Simulation summary

At the r2SCAN+rVV10 level, a bilayer of PtSSe (S-Pt-Se from the bottom) on PtSSe (Se-Pt-S from the bottom) in AcB CaB stacking (sites lettered from the bottom, anions in capitals) (remark: not checked against measurements) shows a highest valence-band energy minus the top-side vacuum energy, at 0.23 of the way from the Γ point to the K point of -5.320 eV, a layer-resolved VBM weight (layer 1, numbered bottom to top) of 46 %, a layer-resolved VBM weight (layer 2, numbered bottom to top) of 54 %, an E<sub>CBM</sub> − E<sub>vac</sub>(top) at 0.50 of the way from Γ to M of -4.392 eV, a CBM weight on layer 1 from the bottom of 57 % and a CBM weight on layer 2 from the bottom of 43 %. At the HISS level, a substitutional tungsten impurity at the hafnium site paired with a hydrogen interstitial defect (W<sub>Hf</sub>–H<sub>i</sub>) in HZO [Pc, monoclinic] (net spin 2 μB at charge +1 and 1 μB at charge 0, in a metastable form at charge +1) (remark: a lower electronic state was found; one vibration describes it poorly; such barriers missed their lab check, and real ones can be far lower) shows a classical thermal barrier for electron capture from the 1D configuration-coordinate model, starting charge state +1 of 0.01 eV and a Marcus-theory energy barrier to electron capture, initial charge +1 of 0.07 eV. At the transition-state theory on r2SCAN+rVV10 level, the reaction CoCp(CO)2 → Co(C5H5)(CO)* + CO (neutral ligand's displacement) on hydroxylated α-Al<sub>2</sub>O<sub>3</sub> substrate, (0001) face, bridging OH site density 15.3 nm⁻² (1.37 nm² cell) (remark: not checked against measurements; a spin crossing wasn't calculated; a structure isn't fully relaxed; its electronic state is in doubt) shows a decadic logarithm of the rate per available site in 1/s, from the gas phase over the barrier, at 1 Torr and 100 °C of -12.8, a decadic logarithm of the rate per available site in 1/s, from the gas phase over the barrier, at 1 Torr and 200 °C of -9.9, a decadic logarithm of the rate per available site in 1/s, from the gas phase over the barrier, at 1 Torr and 300 °C of -8.0, a decadic logarithm of the rate per available site in 1/s, from the gas phase over the barrier, at 1 Torr and 400 °C of -6.6, a log k (base 10, s⁻¹) referenced to the adsorbed state, T = 100 °C of -10.2 and a log k (base 10, s⁻¹) referenced to the adsorbed state, T = 200 °C of -5.1. At the harmonic transition-state theory on rev-vdW-DF2 level, the reaction RuCl4* → RuCl3* + Cl* on Ru/Si-terminated CsCl-type RuSi(110) precovered with 6.2 Cl per nm² (0.97 nm² cell) (remark: this method missed its lab check on clean surfaces' barriers; the saddle has no imaginary mode on a rigid slab; the surface itself rearranges; the layer rearranges into a higher form than its reference, and a lower one may exist; the search may have missed a lower arrangement of the layer; any barrier to entering the layer is left out; may be too fast, as any rise to the separated fragments isn't counted) shows a common logarithm of the reaction probability per surface collision from the gas phase at 300 °C, layer blocking not included of 0.0. According to PBEsol ΔSCF on HSE06 geometries, an O atom (bonded to 2 Si at 1.59 to 1.60 Å with an angle of 139°; 4.8 Å from the defect's centre; 3.5 Å into the amorphous SiO2 from the interface at the C face (000-1) of 4H-SiC) at an O vacancy (charge 0; 4.3 Å into the amorphous SiO2 from the interface at the C face (000-1) of 4H-SiC) in a stack of nitrided SiO<sub>2</sub> on the (0001) and (000-1) faces of 4H-SiC (remark: atoms' shifts narrowly missed their lab check; one small model of the interface) has an O 1s chemical shift relative to the same atom in the absence of the defect of 0.00 eV, an O 1s binding-energy shift excluding final-state screening, vs. the same atom with no defect of 0.01 eV and a final-state contribution to the O 1s core-level shift relative to the same atom without the defect of -0.01 eV. According to ωB97M-V/SMD//B3LYP-D4, the aqueous cleavage of the Si-O bond of Si(OH)2F-OH by H2F3⁻ (3 further explicit waters, etchant at 1 mol/L, associative path) (remark: this method missed its lab check) has a Gibbs free energy of association of the separated reactants into the reactant complex at 25 °C of 2.0 kJ/mol, a relative Gibbs energy of TS1 (Si-F formation, 25 °C, separated reactants taken as zero) of 28.9 kJ/mol, a Gibbs free energy of the first intermediate (adduct) relative to the separated reactants at 25 °C of 2.9 kJ/mol, a Gibbs free energy change from the isolated reactants to the second transition state (involving 3 H transfers) at 25 °C of 23.4 kJ/mol, a Gibbs free energy of the second intermediate (adduct) relative to the separated reactants at 25 °C of 7.2 kJ/mol and a ΔG(TS3, Si–O cleavage) vs. separated reactants at 25 °C of 13.8 kJ/mol. At the PBEsol ΔSCF on r2SCAN+rVV10 geometries level, an F atom (bonded to Si of the surface; one of 3 alike) of reacted ClF3 (split into Cl (on Si) and 3 × F (on Si)) on bare (010) surface of NiSi (space group Pnma, b < a and b < c) (coverage 0.89 per nm²) (remark: not checked against measurements; the thin slab distorts; the surface is metastable, as it has a lower form; other products may be lower) shows a ΔE<sub>B</sub>(F 1s) + Φ(adsorbate-free surface), relative to the average over 3 F bonded to Cl in gaseous ClF<sub>3</sub> of -3.59 eV. According to r2SCAN+rVV10, wurtzite GaN with Li on 2.08% of the cation sites and Ti on 4.17% of the cation sites (stress-free, one quasi-random Ga45Ti2LiN48 cell) has a d<sub>mean</sub>(Ti), bond length of 1.925 Å and a d<sub>mean</sub>(Li), bond length of 2.022 Å. At the rev-vdW-DF2 level, MoO2(acac)2 adsorbed on Mo(321) (acac: acetylacetonate) (remark: this method missed its lab check; some starts fell apart, so it may be short-lived) shows a formation energy referenced to solid Mo and gas-phase CH<sub>4</sub>, H<sub>2</sub>O and H<sub>2</sub> of 3.11 eV. At the harmonic transition-state theory on r2SCAN+rVV10//rev-vdW-DF2 level, SiH<sub>3</sub>CH<sub>3</sub>* dissociation into SiH<sub>2</sub>CH<sub>3</sub>* and H* on the Si-terminated (112) surface of tetragonal MoSi<sub>2</sub> with 16.9 preadsorbed F atoms per nm² (1.24 nm² cell) (remark: the same calculation in rev-vdW-DF2 missed its lab check on clean surfaces' barriers; the layer has a lower arrangement that the search missed; the surface itself rearranges; the layer rearranges into a higher form than its reference, and a lower one may exist; may include a further rebuilding of the surface; only an estimate, as no saddle converged) shows a common logarithm of the reaction probability per surface collision from the gas phase at 300 °C, layer blocking not included of -14.8. At the transition-state theory with Eckart tunneling on CCSD(T)//ωB97X-D3(BJ) level, the gas-phase reaction Ta(OH)Cl<sub>4</sub> + H<sub>2</sub>O → Ta(OH)<sub>2</sub>Cl<sub>3</sub> + HCl (remark: the same calculation in ωB97M-V missed its lab check on rates; its basis overbinds saddles with such heavy atoms, so the barrier is probably too low) shows a common logarithm of the high-pressure limiting rate coefficient in cm³ molecule⁻¹ s⁻¹ at 100 °C of -14.4, a common logarithm of the high-pressure limiting rate coefficient in cm³ molecule⁻¹ s⁻¹ at 200 °C of -14.2, a common logarithm of the high-pressure limiting rate coefficient in cm³ molecule⁻¹ s⁻¹ at 300 °C of -14.1 and a common logarithm of the high-pressure limiting rate coefficient in cm³ molecule⁻¹ s⁻¹ at 400 °C of -13.9. At the ωB97X-D3(BJ) level, the gas-phase reaction Ti(OH)<sub>3</sub>Cl + H<sub>2</sub>O → Ti(OH)<sub>4</sub> + HCl shows an entropy change of the reaction at 298 K and 1 bar of -5.4 J/(mol K) and a ΔZPE of reaction of -7.9 kJ/mol. At the r2SCAN+rVV10 level, (Be, Ti)-codoped AlN in the rocksalt structure (8.33% and 8.33% of cation sites, respectively) (stress-free, one quasi-random Al40Be4Ti4N48 cell) shows a volume per cation of 16.57 Å3. According to PBEsol + non-self-consistent spin-orbit coupling on rescaled r2SCAN geometries, a free-standing 0.94 nm diameter [100] nanowire of rhodium silicide [Pnma, orthorhombic] (28 atoms per repeat, as Rh14Si14, 300 K, current along the wire) (remark: not checked against measurements; partly reconstructed from the ideal cut) has a G<sub>ball</sub> of 2.25 G₀, a ballistic conductance per unit cross-sectional area of 0.255 ×10¹⁵ S/m², a ballistic conductance per unit area relative to bulk of 2.16 and an electrical conductivity normalized to the bulk value for the same constant relaxation time of 2.58. At the r2SCAN+rVV10 level, a free-standing α-PbO<sub>2</sub>-type (Pbcn) GeO<sub>2</sub>(110) slab with 4 cation layers (indexed on a 4.3 × 5.3 × 4.8 Å cell, with 2 H2O taken up on each face per 33 Å² cell) (remark: not checked against measurements) shows an energy with respect to bulk rutile (P42/mnm) and gas-phase H<sub>2</sub>O at 0 K of 16.8 meV per cation and a bulk energy difference ΔE (parent crystal minus P42/mnm rutile) of 99.7 meV per cation. According to r2SCAN+rVV10, the reaction SiCl3* → SiCl2* + Cl* (decomposition of an adsorbed fragment; the group's Cl moves to a surface Si atom that is two bonds from its site, and its Si atom bonds to a surface Ge atom that is two bonds from its site) at the two atoms of one dimer (Si-SiCl3 and Si-Cl) on otherwise bare Si<sub>0.5</sub>Ge<sub>0.5</sub>(001)-2×1 surface, biaxially strained by −2.0% to match the in-plane lattice of Si (2.36 nm² cell) (remark: not checked against measurements; a state with two lone dangling bonds may have a lower, spin-polarized form; one random arrangement of the alloy) has an energy of the products relative to the reactants of -0.08 eV. According to HSE06 (relaxed in HSE06), interstitial O in amorphous In-Ga-Zn oxide (In:Ga:Zn = 4:1:1) (at a site where it rests at charge 0 as a peroxide ion, with O bonded to In at 2.15 Å, In at 2.37 Å, and O bonded to In at 2.15 Å, In at 2.28 Å, In at 2.38 Å) (remark: a learned potential made the glass; not checked against measurements, and a related check on crystals missed; one site in one model; includes a lasting rearrangement of the glass) has an effective two-electron correlation energy (U_eff) of -0.52 eV. At the HSE06 level, a substitutional rhodium impurity at the zirconium site (RhZr) in baddeleyite (zirconium dioxide) (charge -2, spin 1/2, about C1 symmetry, nucleus: O with 2 Zr at 1.98 to 2.00 Å and 1 Rh at 2.19 Å, 2.19 Å from the atom with the most spin) (remark: this charge is never the stable one) shows an isotropic ¹⁷O hyperfine constant A<sub>iso</sub> of -58.8 MHz, an anisotropic ¹⁷O hyperfine coupling constant b (A∥ = a + 2b) of -14.4 MHz, a ¹⁷O C<sub>Q</sub> of -1.49 MHz, a η of 0.44, a net spin within the atom's Voronoi cell of 0.087 electrons and a PAW-sphere s spin population of the atom of 0.007 electrons. At the r2SCAN level, the 12 O atoms (those within 4 Å of the defect) at an O vacancy (charge +2; the missing O was bonded to 3 Ga; nearest metals Ga at 1.6 Å, Ga at 2.5 Å, Ga at 2.7 Å, Ga at 3.2 Å and Ga at 3.3 Å) in amorphous Ga2O3 (remark: not checked against measurements; a learned potential made the glass; without the cell's charged background, about 0.2 eV higher per unit of positive charge) shows a mean initial-state O 1s core-level shift (CLS) in binding energy vs. the same atoms without the defect of 0.32 eV. According to PBEsol, the band of the N-H stretch of hydrogen-bonded NH2 bonded to Hf and Si (one mode per cell) at the reacting site after the step N-H* + HfCl4 → N-HfCl3* + HCl on β-Si3N4(10-10) with 4.5 NH2 and 4.5 NH per nm² (1.3 nm² cell) (remark: such values missed their lab check in r2SCAN+rVV10; the product may have lower forms) has a harmonic frequency of 2813 1/cm. At the DD-PBE0 on HSE06 geometries level, a substitutional boron impurity at the silicon site paired with a hydrogen interstitial defect (B<sub>Si</sub>–H<sub>i</sub>) in hafnon (hafnium silicate) (charge +1, spin 1/2, about C1 symmetry, nucleus: Si with 4 O at 1.62 to 1.63 Å, 3.2 Å from the atom with the most spin) shows a net spin within the atom's Voronoi cell of -0.001 electrons. At the B2GP-PLYP-D3(BJ)//ωB97X-D3(BJ) level, the gas-phase dissociative electron attachment e⁻ + Ti(OtBu)4 → Ti(OtBu)3⁻ + OtBu (remark: not checked against measurements) shows a 0 K thermochemical limit for the reaction of 4.40 eV. At the r2SCAN level, an O atom (bonded to 2 In and 1 Ga; 2.67 Å from the defect) at an O vacancy (charge +2; the missing O was bonded to 2 In and 2 Ga; nearest metals Ga at 2.3 Å, In at 2.4 Å, Ga at 2.4 Å, In at 2.4 Å and Ga at 3.3 Å) in amorphous indium-gallium oxide (1:2 In:Ga) (remark: not checked against measurements; a learned potential made the glass; without the cell's charged background, about 0.2 eV higher per unit of positive charge; with the core hole its sign may differ) shows an initial-state O 1s core-level binding energy shift relative to the O average in the defect-free film of 0.08 eV and an O 1s binding energy shift without final-state effects, relative to the same atom in the absence of the defect of 0.36 eV. According to HSE06 on r2SCAN geometries, a Ga atom (bonded to 4 O; 2.62 Å from the defect) at interstitial H (charge +1; as a hydroxyl; nearest metals Ga at 2.3 Å, Zn at 2.4 Å, Ga at 2.4 Å, Ga at 2.6 Å and Zn at 2.7 Å) in amorphous gallium-zinc oxide (1:2 Ga:Zn) (remark: such values missed their lab check; a learned potential made the glass) has a C_Q (e²qQ/h) of ⁷¹Ga of 18.9 MHz.